We ran GAM on Vac_{Cd} (q = 0) (site 2 of 3) in Sn3Cd5Se8 (space group R-3m) (32-atom simulation cell, with respect to the elemental phases) (remark: doubtful: it includes the strain energy of another functional's geometry) and found that its energy of formation is 0.27 eV.

When Sc_{i} (q = 0) in Ga3AuSc4 (space group Pmm2) (32-atom simulation cell, with respect to the elemental phases) is calculated with DFT-r2SCAN, the energy of formation is 3.08 eV.

We ran MACE-MPA-0 (machine-learned potential) on C_{i} (q = 0) in Nb4BaLi3O12 (space group Im-3) (40-atom simulation cell, with respect to the elemental phases) and found that its energy of formation is 4.37 eV.

When H_{i} (q = 0) in Cu3TiS4 (space group P-43m) (32-atom simulation cell, with respect to the elemental phases) is calculated with PET-OMat-S (machine-learned potential), the energy of formation is 0.05 eV.

When a neutral W vacancy in WMo2CrN4 (space group P-6m2) (32-atom cell, from the pure elements) is calculated with PET-OMat-S (machine-learned potential), the energy of formation is 1.06 eV.

When Cr_{V} (q = 0) in Cr3V2 (space group I4/mmm) (supercell of 25 atoms, under vanadium-rich conditions) is calculated with MACE-MPA-0 (machine-learned potential), the energy of formation is 0.36 eV.

We ran DFT-HSE06 on Cs_{Na} (q = 0) in VNaCs2O4 (space group P2_1/m) (32-atom simulation cell, with respect to the elemental phases) (remark: doubtful: it includes the strain energy of another functional's geometry) and found that its energy of formation is 1.07 eV.

When Vac_{Ta} (q = 0) (next to 2 Mo, 2 Ta and 4 W) in Mo2W3Ta3 (space group Amm2) (32-atom simulation cell, with respect to the elemental phases) is calculated with PET-MAD-S 1.6 (machine-learned potential), the energy of formation is 3.79 eV.

When Vac_{Ra} (q = 0) in RaLi2GeSe4 (space group I-42m) (32-atom simulation cell, with respect to the elemental phases) is calculated with DFT-PBEsol (remark: doubtful), the energy of formation is 6.74 eV.

We ran MACE-MPA-0 (machine-learned potential) on Vac_{Cd} (q = 0) (site 4 of 6) in Cd6STe5 (space group P3m1) (36-atom simulation cell, with respect to the elemental phases) and found that its energy of formation is 1.81 eV.

When Vac_{Cu} (q = 0) in CuNaRbP (space group P2_1/m) (32-atom simulation cell, with respect to the elemental phases) is calculated with DFT-PBEsol, the energy of formation is 1.31 eV.

We ran DFT-r2SCAN on a neutral V vacancy in a sheet of TiV2Se6 (27-atom cell, from the pure elements) and found that its energy of formation is 4.61 eV.

When Li_{Mn} (q = 0) in Mn2ZrLiSe6 (space group P-3m1) (30-atom simulation cell, with respect to the elemental phases) is calculated with PET-OMat-S (machine-learned potential) (remark: doubtful: it includes the strain energy of another functional's geometry), the energy of formation is -0.28 eV.

We ran DFT-HSE06 on Vac_{Nb} (q = 0) in NbTi4N4 (space group I4/m) (36-atom simulation cell, with respect to the elemental phases) (remark: doubtful: it includes the strain energy of another functional's geometry) and found that its energy of formation is 1.85 eV.

When Li_{i} (q = 0) in SnCa2GeSe4 (space group P2/m) (32-atom simulation cell, with respect to the elemental phases) is calculated with DFT (LDA) (remark: doubtful: it includes the strain energy of another functional's geometry), the energy of formation is -0.30 eV.

When Vac_{Ni} (q = 0) in Al4CuNi (space group P-3m1) (24-atom simulation cell, with respect to the elemental phases) is calculated with rVV10 (remark: doubtful: it includes the strain energy of another functional's geometry), the energy of formation is 1.42 eV.

We ran MS-B86bl on Te_{i} (q = 0) in ordered MoS1.75Te0.25 (space group Cm) (24-atom simulation cell, with respect to the elemental phases) (remark: doubtful: it includes the strain energy of another functional's geometry) and found that its energy of formation is 3.49 eV.

When Vac_{Fe} (q = 0) in Al2FeMn (space group Cmcm) (32-atom simulation cell, with respect to the elemental phases) is calculated with MACE-MPA-0 (machine-learned potential) (remark: doubtful), the energy of formation is 1.01 eV.

We ran r²SCAN+D3(BJ) on Vac_{Se} (q = 0) (site 1 of 3) in PtTiSe3Te (space group P3m1) (24-atom simulation cell, with respect to the elemental phases) and found that its energy of formation is 2.72 eV.

When Fe_{Ga} (q = 0) in GaNiFe2 (space group P4/mmm) (32-atom simulation cell, with respect to the elemental phases) is calculated with GAM (remark: doubtful: it includes the strain energy of another functional's geometry), the energy of formation is 1.14 eV.

We ran DFT-HSE06 on a neutral Ga-on-Y antisite (site 1 of 2) in YGaO3 (space group C2/c) (40-atom cell, from the pure elements) and found that its energy of formation is 5.08 eV.

When Mg_{Pt} (q = 0) (12-fold site) in SnPt5Mg (space group P4/mmm) (28-atom simulation cell, with respect to the elemental phases) is calculated with DFT-r2SCAN, the energy of formation is -1.19 eV.

We ran DFT-r2SCAN on Vac_{Ge} (q = 0) (next to 2 Ge and 2 Sn) in ordered Sn0.25Ge0.75 (space group I-42d) (supercell of 32 atoms, under germanium-rich conditions) and found that its energy of formation is 2.22 eV.

We ran DFT (LDA) on Vac_{H} (q = 0) (site 1 of 3) in CsB3H8 (space group Cmcm) (72-atom simulation cell, with respect to the elemental phases) (remark: doubtful: it includes the strain energy of another functional's geometry) and found that its energy of formation is 2.04 eV.